According to r²SCAN, the 119Sn Mössbauer effect in Ni6GaSn in P-6m2 has a Sn isomer shift relative to CaSnO3 or SnO2 of 1.30 mm/s, a Mössbauer quadrupole splitting of tin of 0.09 mm/s, a V_zz(Sn) of -1.10 ×10²¹ V/m² and a η_Q(Sn) of 0.42. At the r²SCAN level, TlCu2F4 in C2/c shows a V/N of 15 Å^3/atom. At the r²SCAN shifted to the HSE06 gap level, Tl2Ag2US4 in C2/m shows a theoretical offset of the absorption onset above the band gap of 0.31 eV, a photon energy hν at the 10 per micron onset of direct absorption of 2.94 eV, a 589 nm absorption coefficient due to k-conserving transitions of 0.58 per μm and an ideal solar cell efficiency for a 0.5 μm thick absorber with direct absorption only of 15.4 %. According to r²SCAN, Mg2Co12P7 in P-6 has a perceptual lightness L* of 78, a CIELAB red-green coordinate a* of 2, a color parameter b* of 5 and a CIELAB chroma C* of 5. At the r²SCAN+rVV10 level, NbH10C4OS2Cl3 in P1 shows an absolute value of the nuclear quadrupole coupling constant of oxygen of 3.18 MHz and a maximum oxygen nuclear quadrupole resonance (NQR) frequency of 0.938 MHz. At the r²SCAN level, La2GaAlO6 in C2/m shows a mean Bader atomic volume of lanthanum of 16.9 Å³, a mean Bader atomic volume of gallium of 6.5 Å³, a mean Bader atomic volume of aluminum of 3.1 Å³ and a mean Bader atomic volume of oxygen of 11.7 Å³. At the r²SCAN+U shifted to the HSE06 gap level, Cr4O(PO4)2 in P21/c shows a static index of refraction (electronic only) of 1.82, an ion-clamped dielectric constant of 3.30, a refractive index at 589 nm of 1.85, a birefringence in the long-wavelength limit of 0.029, a 589 nm birefringence of 0.034 and an Abbe number V_d of 30. According to r²SCAN, PrMgRh in Pnma has a mean Bader atomic volume of praseodymium of 22.3 Å³, a mean Bader atomic volume of magnesium of 7.7 Å³ and a mean Bader atomic volume of rhodium of 36.4 Å³.